Q: What does HSE06 give for vacancy-ordered double perovskite cesium hafnium bromide?
A: The calculated energy band gap is 4.42 eV.

Task: estimate the PBEsol result for Sr4GeS5 in No. 79 (at 1 GPa).
Answer: calculated energy band gap 2.11 eV

Task: estimate the PBEsol result for YMnCo4 in F-43m.
Answer: calculated energy band gap 0.00 eV

Task: estimate the PBEsol result for SnGe8Pb3 in No. 25 (at 1 GPa).
Answer: calculated energy band gap 0.00 eV

Task: estimate the HSE06 result for VFeO3 in No. 161 (remark: doubtful).
Answer: calculated energy band gap 1.55 eV

Task: estimate the r2SCAN result for RbBeBr3 in No. 36.
Answer: calculated energy band gap 5.05 eV

Q: What does AM05 give for barium orthosilicate in No. 70?
A: The calculated energy band gap is 4.14 eV.

Q: What does LDA give for MnCr2S4 in P-1 (on the lattice of MnCr2Se4)?
A: The calculated energy band gap is 0.59 eV.

Task: estimate the HSE06 result for Zr3Nb3Ir2 in No. 155 (on the lattice of Ti3Nb3Ir2).
Answer: calculated energy band gap 0.00 eV

Q: What does HISS give for TiRu in No. 123?
A: The calculated energy band gap is 0.00 eV.
In the lab, TiRu (B2, Pm-3m) shows a band gap of 0 eV (a metal, no gap).

Q: What does HSE06 give for AuSn2 in No. 58 (+4.5% biaxial strain in the (010) plane)?
A: The calculated energy band gap is 0.00 eV.
Measurements on unstrained AuSn2 (Pbca) find a band gap of 0 eV (a metal, no gap).

Q: What does HISS give for Ag2InAlS2Se2 in P1?
A: The calculated energy band gap is 2.45 eV.